First-principles data

At the PBEsol+D3(BJ) level, CaCuTeF (P4/nmm) shows a calculated minimum direct band gap of 1.799 eV.